Calculated properties

At the the RPA on a reaction (on r2SCAN's orbitals) level, YCuPb in P6₃mc shows an energy released on reaction with solid S (RPA) of 2.98 eV per S atom.